crystal & case & functional & remark & binding energy of the Mo 3d5/2 photoemission line (zero at the Fermi level, calibrated using one measured line) [eV] & XPS chemical shift of Mo 3d5/2 from the substrate component [eV] \\
\hline
Mo(110) with one threefold-site O atom per two top-layer Mo atoms (2×1 periodicity) & surface Mo atom (bonded to O and 10 Mo, and to N of the adsorbate; 1.0 Å below the adsorbate-free surface's top heavy atom) beside reacted N2O (split into N2 (on Mo) and O (on Mo)), at a coverage of 0.89/nm² & PBEsol ΔSCF on r²SCAN+rVV10 geometries & other products may be lower & 228.03 & 0.13 \\